Sn₃Pb₅O₁₂ in P1, no. 1 (+1% biaxial strain in the (001) plane) was studied in r2SCAN, where its distance from oxygen to the furthest atom in its first coordination sphere equals 2.360 angstrom and its out-of-plane strain normal to (001) equals -0.772 %.
Within SevenNet-l3i5 (machine-learned potential), MgCu₂Ga in P4/mmm, no. 123 (+3.6% shear strain between [100] and [001]) is found to have a lowest ω_opt(Γ) (< 0 if imaginary) of 104.6 cm-1.
SrLaPd2P2 in P-3m1 was studied in PET-MAD-S 1.6 (machine-learned potential), where its lowest ω_opt(Γ) (< 0 if imaginary) equals 79.69 cm-1.
ScOBr in P4/nmm, no. 129 was studied in r2SCAN (remark: without LO-TO splitting), where its highest optical phonon frequency at Γ equals 600 cm-1.
NaZrO₃ in C2/m, no. 12 was studied in HSE06, where its calculated band gap equals 4.95 eV.
HfZrSe₂Te₂ in P2/m, no. 10 was studied in rev-vdW-DF2, where its electronic DOS in a window of about ±0.2 eV centered on the Fermi energy equals 0.189 states/eV per atom, its G_Hill equals 20.29 GPa, its Young's modulus E in the Hill approximation equals 49.66 GPa and its Poisson's ratio from the Hill-averaged bulk and shear moduli equals 0.224.
Within PET-OMat-S (machine-learned potential), Al3PAs2 in I-4m2 is found to have a cell volume per atom of 22.6 Å3/atom.
Within HSE06, In₅AlN₄As₂ in P3m1, no. 156 is found to have a cell volume per atom of 18.3 Å3/atom.
Within OFR2, CoNiCu₄ in P2/m, no. 10 is found to have a net magnetic moment μ of 0.35 μB/atom.
As measured, TiN (face-centred cubic, Fm-3m) has a density of 5.43 g/cm³. Within r2SCAN, TiN in P6₃/mmc, no. 194 (started as P63/mmc) is found to have a crystallographic density Dx of 4.617 g/cc, a mean nearest-neighbour distance of 2.018 angstrom, an a-axis lattice constant of 3.494 angstrom, a lattice parameter c of 4.209 angstrom and a minimum Ti–neighbor distance d_min of 2.018 angstrom.
CsBiSTe in R3m, no. 160 was studied in r2SCAN (remark: without LO-TO splitting), where its highest optical phonon frequency at Γ equals 204 cm-1.
TiP in Fm3̄m, no. 225 (on the lattice of AlP) was studied in PET-OMat-S (machine-learned potential) (remark: without LO-TO splitting), where its highest optical phonon frequency at Γ equals 320 cm-1.